First-principles data

formula; symmetry; system; method; e²qQ/h of ²⁷Al [MHz]; Voronoi spin population of the atom [electrons]
wurtzite AlN; P63mc; Na on Al's site, charge -1, spin 1/2, about Cs symmetry, nucleus: Al with 4 N at 1.87 to 1.88 Å, 1.88 Å from the atom with the most spin, mean of 2 alike; PBEsol on HSE06 geometries; 3.22; 0.000